Computed values

Within r2SCAN, La5Si2Bi in I4/mcm is found to have a log moment slope with log volume of 0.89 and a hydrostatic bulk modulus of 48.3 GPa. FeCo3 in No. 12 was studied in r2SCAN, where its log moment slope with log volume equals 0.41 and its hydrostatic bulk modulus equals 201 GPa. Ni2RhGa in No. 123 was studied in r2SCAN, where its log moment slope with log volume equals 2.45 and its hydrostatic bulk modulus equals 202 GPa. Zr3TiBi2 in No. 71 was studied in r2SCAN, where its log moment slope with log volume equals 2.41 and its hydrostatic bulk modulus equals 101 GPa. Within r2SCAN, K3Pd2O4 in No. 63 is found to have a log moment slope with log volume of 0.11 and a hydrostatic bulk modulus of 42.6 GPa. Within r2SCAN, Sc5HfRh4 in P4/mmm is found to have a log moment slope with log volume of 3.99 and a hydrostatic bulk modulus of 124 GPa. Within r2SCAN, SrCoIrAs2 in No. 119 is found to have a log moment slope with log volume of 1.11 and a hydrostatic bulk modulus of 75.7 GPa. SrScNi10 in Pmmm was studied in r2SCAN, where its log moment slope with log volume equals 1.17 and its hydrostatic bulk modulus equals 144 GPa. Within r2SCAN, MnNi3Al2 in No. 164 is found to have a log moment slope with log volume of 0.51 and a hydrostatic bulk modulus of 167 GPa. LaYSc3 in No. 12 was studied in r2SCAN, where its log moment slope with log volume equals 12.0 and its hydrostatic bulk modulus equals 42.8 GPa. Within r2SCAN, MgMn5S8 in I-4m2 is found to have a log moment slope with log volume of 0.37 and a hydrostatic bulk modulus of 73.3 GPa. Within r2SCAN+U, Sr2NiO3Cl in P4/nmm is found to have a log moment slope with log volume of 0.62 and a hydrostatic bulk modulus of 57.0 GPa.